DFT results

PBE+U run on Mn4PbCr3O12 (Im-3) finished: magnetization M = 1.20 μ_B/atom